Calculated properties

## Ta(CH3)3Cl2 adsorbed on the N(CH3)2-precovered Si-terminated TaSi2(10-12) surface (3.9 N(CH3)2/nm²), slab cell with a surface area of 1.53 nm²
rev-vdW-DF2 results
maximum Ta-C bond length within the adsorbate: 2.15 Å
Ta–Cl bond length in the adsorbate: 2.33 Å